Calculated properties

Tb2Ni2PbSb (space group P-4m2, no. 115) by r²SCAN => formation energy -0.75 eV per atom
SmPdAg2 (space group P4/mmm) by r²SCAN => formation energy -0.32 eV per atom